Computed values

* Sr<sub>2</sub>BeO<sub>3</sub> in Cmce, No. 64: r²SCAN volume 13.3 Å³/atom